Crystal; Symmetry; System; Theory; Result
ScHfCuGa; F-43m; -; MACE-MPA-0 (machine-learned potential); "G_VRH 43.90 GPa; Young's modulus (Voigt–Reuss–Hill average) 114.1 GPa; C11 121.9 GPa; C12 81.05 GPa; C44 72.81 GPa; polycrystalline Poisson's ratio ν (Hill average) 0.299"
Hf2Ru6C; Fm-3m; B replacing C (BC), 1 out of 4; GGA-PBEsol; energy of substitution -0.24 eV